Simulation summary

Compound; Space group; Functional; Remark; Result; expt.
monoclinic potassium mercury tin sulfide K2HgSnS4; C2, no. 5; r2SCAN+rVV10; -; "me* at 19° from the ab-plane normal 0.25 m0; effective electron mass at 19° to the a direction 0.52 m0; b-axis electron effective mass 0.57 m0"; -
tetragonal calcium yttrium antimonide CaYSb; I4/mmm, no. 139; r2SCAN+rVV10; -; "per-atom electron population of the occupied Y(4d) states 2.2; occupied Y 4d band center relative to the Fermi level -1.96 eV; per-atom electron population of the occupied Sb(5s) states 1.6; occupied Sb 5s band center relative to the Fermi level -9.93 eV; per-atom electron population of the occupied Sb(5p) states 4.3; occupied Sb 5p band center relative to the Fermi level -3.14 eV"; -
tetragonal Fe2Na2OSe2; I4/mmm, no. 139; HSE06; -; computed smallest valence-to-conduction band separation at the same k-point 2.85 eV; -
orthorhombic scandium indium sulfide Sc6InS4; Cmcm, no. 63; r2SCAN; metallic, and in good metals electrons carry most of the heat; "carrier thermal conductivity at 300 K according to the Wiedemann–Franz law 7.6 W/(m K); K/μ 1.83; longitudinal sound velocity 6.34 km/s; speed of sound (transverse waves) 3.56 km/s; average elastic wave velocity vm 3.97 km/s; Debye temperature 439 K; amorphous limit of the lattice thermal conductivity 1.0 W/(m K)"; -
orthorhombic AlGa2CuIr2Ti3; Amm2, no. 38; r2SCAN; -; "average Ti Bader charge 1.45 e; average Ir Bader charge -2.16 e; average Cu Bader charge -1.36 e; average Ga Bader charge -0.11 e; average Al Bader charge 1.55 e"; -
monoclinic strontium palladium germanide Sr2PdGe2; C2/m, no. 12; r2SCAN; -; "CIELAB lightness L* 72; a* value -3; CIELAB b* (+ yellow, − blue) 3; C* value in CIELAB color space 4"; -
orthorhombic GaAgP2Se6; Pbca, no. 61; HSE06; -; "computed smallest valence-to-conduction band separation at the same k-point 2.49 eV; computed band gap including spin-orbit coupling 2.48 eV"; band gap 2.6 eV (α, orthorhombic)
tetragonal intermetallic HfPd2Zn3; P4mm, no. 99; r2SCAN; -; "electric field gradient (EFG) Vzz at hafnium nuclei 2.76 ×10²¹ V/m²; EFG asymmetry parameter η at the Hf site 0.00; Hf quadrupolar coupling constant CQ (absolute value) 225 MHz; highest nuclear quadrupole resonance frequency of hafnium 48.1 MHz"; -
orthorhombic NpLuPO; Pmc21, no. 26; r2SCAN; -; ΔEf -2.08 eV atom⁻¹; -
monoclinic tantalum sulfide Ta7S12; C2/m, no. 12; r2SCAN+rVV10; -; first-neighbor distance r(Ta–S) 2.45 Å; -
triclinic C14H14OSe; P-1, no. 2; HSE06; -; computed electronic band gap 4.37 eV; -
cubic nickel chromium sulfide Ni3CrS4; P-43m, no. 215; r2SCAN; -; "modulus of rigidity 23.8 GPa; elastic modulus 62.9 GPa; Poisson ratio (ν) 0.32; density ρ 4.27 g/cc; K 59.4 GPa; universal anisotropy factor AU 1.5"; -